Compound & Symmetry & Method & Remark & Energy of mixing from Sn and Si in the Fd-3m structure [meV/atom] \\
\hline
Sn$_7$Si & P$\bar{4}$3m & revPBE & doubtful: it includes the strain energy of another functional's geometry & 60.19 \\